Computed values

Q: What does PBEsol ΔSCF on r2SCAN geometries give for the v$_{\mathrm{In}}$-H$_{\mathrm{i}}$ complex in monoclinic IGZO [P2/m, #10] (Ga and Zn ordered in rows, charge -2, on the In site with 6 O at 2.15 to 2.21 Å, atom: In with 6 O at 2.06 to 2.32 Å, 3.2 Å from the defect) (remark: such values missed their lab check, which had only other elements)?
A: The core-level In 3d binding-energy shift (relative to the same site in the perfect crystal) is -0.91 eV and the core-level In 3d binding-energy shift (relative to the mean over In's sites in the perfect crystal) is -0.93 eV.